Calculated properties

Task: estimate the rev-vdW-DF2 on r2SCAN+rVV10 geometries result for the reaction Si-O + HBr → Si-Br + H-O of one molecule with one Si-O bond in a-SiO2 with OH:Si = 1:6 (Si36O75H6 cell) (averaged over 3 representative bonds) (remark: barely checked against measurements; the glass is a bond-switching model; probably about 0.2 eV too low, to judge by coupled cluster on molecules; at some sites the attacked bond doesn't fully break; at some sites a higher saddle may lie on the way).
Answer: transition-state energy (relative to the free gas and the empty glass) 1.72 eV and activation barrier (from the molecule's lowest state beside the bond) 1.56 eV

Task: estimate the rev-vdW-DF2 on r2SCAN+rVV10 geometries result for the reaction Si-H + H2S → Si-SH + H2 of one molecule with one Si-H bond in amorphous Si:H at 10 at.% H concentration (cell composition H12Si108) (typical single bond, r = 1.5 Å, attacked Si (1 H, 3 Si), leaving H (1 Si)) (remark: barely checked against measurements; a learned potential made the glass; some cells of the glass have a lower form; probably about 0.2 eV too low, to judge by coupled cluster on molecules).
Answer: transition-state energy (relative to the free gas and the empty glass) 1.71 eV

Task: estimate the PBE0-D3(BJ) on r2SCAN+rVV10 geometries result for the reaction Ge-Se + NH3 → Ge-NH2 + H-Se of one molecule with one Ge-Se bond in GeSe2 with an amorphous structure (for one representative 2.4 Å Ge–Se bond, attacked Ge coordinated by 4 Se, leaving Se by 2 Ge, Ge–Se–Ge angle 101°) (remark: barely checked against measurements; a learned potential made the glass; probably about 0.2 eV too low, to judge by coupled cluster on molecules; the highest of 2 saddles; a higher saddle may lie on the way).
Answer: transition-state energy (relative to the free gas and the empty glass) 1.47 eV and activation barrier (from the molecule's lowest state beside the bond) 1.03 eV

Task: estimate the rev-vdW-DF2 on r2SCAN+rVV10 geometries result for the reaction La-O + H2 → La-H + H-O of one molecule with one La-O bond in amorphous La2O3 (at one 2.39 Å bond picked for a low transition state and for a low product, with the attacked La bonded to 6 O, and the leaving O to 3 La at angles of 105° and 106° to the bond) (remark: barely checked against measurements; a learned potential made the glass; probably about 0.2 eV too low, to judge by coupled cluster on molecules; the search is unsure in glasses with a metal; the attacked bond doesn't fully break).
Answer: transition-state energy (relative to the free gas and the empty glass) 0.27 eV and activation barrier (from the molecule's lowest state beside the bond) 0.13 eV

Q: What does HSE06-D3(BJ)//r2SCAN+rVV10 with a ωB97M-V cluster correction give for the etch step (*N)2(*NH)Si(OH) + HF(g) + NH3(g) → (*N)(*NH)SiF(OH) + *NH + NH3(g) (HF breaking the Si-N back bond (to *N), with NH3 as the proton's relay) on β-Si3N4(0001) with 6.0 OH and 6.0 NH per nm² (1.50 nm² cell) (remark: r2SCAN+rVV10 missed its lab check on barriers; a higher saddle may lie on the way; the saddle covers only a later part of the step; the surface is metastable, as it has a lower form)?
A: The transition-state energy (relative to the separated reactants) is 0.16 eV.

Task: estimate the r2SCAN+rVV10 result for the reaction Si-O + CH3OH → Si-OCH3 + H-O of one molecule with one Si-O bond in methylated silica glass (SiCOH) with equal numbers of methyl groups and Si atoms (simulation cell Si22C22O33H66) (for one 1.63 Å Si–O bond selected for low transition-state energy, attacked Si coordinated by 3 O and 1 C, leaving O by 2 Si, Si–O–Si angle 132°) (remark: barely checked against measurements; the glass is a bond-switching model; probably about 0.2 eV too low, to judge by coupled cluster on molecules; the highest of 2 saddles).
Answer: transition-state energy (relative to the free gas and the empty glass) 0.95 eV and activation barrier (from the molecule's lowest state beside the bond) 1.52 eV

Q: What does r2SCAN+rVV10 give for the etch step I(g) → I (on its neighbour Ge), with the surface's Ge-Ge (the named bond) parted, and Ge-H formed (the first reaction of I• near the Ge-Ge dimer bond of (*Ge)2(*GeH)GeI) on germanium (100)-(2×1) with a single hydrogen on each dimer atom (1.28 nm² surface cell) (remark: this method missed its lab check on barriers; a barrierless path may exist; another bond may react more easily; semilocal DFT tends to lower or remove radicals' barriers; without the halogen atom's spin-orbit coupling)?
A: The transition-state energy (relative to the separated reactants) is -0.73 eV.

Q: What does r2SCAN on r2SCAN+rVV10 geometries give for the reaction Sn-O + NH3 → Sn-NH2 + H-O of one molecule with one Sn-O bond in SnO2 with an amorphous structure (local geometry of one bond selected for a low transition state: length 2.01 Å, Sn–O–Sn angles involving it 132° and 138°, 6 O nearest neighbours at the attacked Sn, 3 Sn at the leaving O) (remark: barely checked against measurements; a learned potential made the glass; other bonds change too; probably about 0.2 eV too low, to judge by coupled cluster on molecules; the search is unsure in glasses with a metal; the attacked bond doesn't fully break)?
A: The transition-state energy (relative to the free gas and the empty glass) is 0.34 eV.

Q: What does PBE0-D3(BJ) on r2SCAN+rVV10 geometries give for the reaction Si-Si + HCl → Si-Cl + H-Si of one molecule with one Si-Si bond in amorphous SiO_x (x = 1.75) in a supercell of composition Si40O70 (at one representative 2.34 Å bond, attacked Si coordinated to 3 O and 1 Si, leaving Si coordinated to 3 O and 1 Si at 102°, 115° and 120° to that bond) (remark: barely checked against measurements; the glass is a bond-switching model; other bonds change too; probably about 0.2 eV too low, to judge by coupled cluster on molecules; the highest of 2 saddles)?
A: The transition-state energy (relative to the free gas and the empty glass) is 1.52 eV and the activation barrier (from the molecule's lowest state beside the bond) is 1.73 eV.

Task: estimate the rev-vdW-DF2 on r2SCAN+rVV10 geometries result for the reaction Nb-O + NH3 → Nb-NH2 + H-O of one molecule with one Nb-O bond in amorphous Nb2O5 (at one 2.01 Å bond picked as typical, with the attacked Nb bonded to 5 O, and the leaving O to 3 Nb at angles of 105° and 124° to the bond) (remark: barely checked against measurements; a learned potential made the glass; other bonds change too; probably about 0.2 eV too low, to judge by coupled cluster on molecules; the search is unsure in glasses with a metal).
Answer: transition-state energy (relative to the free gas and the empty glass) 1.83 eV

Q: What does r2SCAN on r2SCAN+rVV10 geometries give for the reaction W-O + H2S → W-SH + H-O of one molecule with one W-O bond in WO3 with an amorphous structure (for one representative 2.02 Å W–O bond, attacked W coordinated by 5 O, leaving O by 2 W, W–O–W angle 170°) (remark: barely checked against measurements; a learned potential made the glass; its cells are open ones, with large voids; probably about 0.2 eV too low, to judge by coupled cluster on molecules; the search is unsure in glasses with a metal; the attacked bond doesn't fully break)?
A: The transition-state energy (relative to the free gas and the empty glass) is 0.66 eV.

Q: What does PBE0-D3(BJ) on r2SCAN+rVV10 geometries give for the reaction Si-H + HBr → Si-Br + H2 of one molecule with one Si-H bond in hydrogenated a-SiC containing 42 atom % H (Si40C44H60 supercell) (one representative scissile bond of 1.49 Å, first coordination shells: 2 H and 2 C around the attacked Si, 1 Si around the leaving H) (remark: barely checked against measurements; the glass is a bond-switching model; probably about 0.2 eV too low, to judge by coupled cluster on molecules)?
A: The transition-state energy (relative to the free gas and the empty glass) is 1.36 eV and the activation barrier (from the molecule's lowest state beside the bond) is 1.10 eV.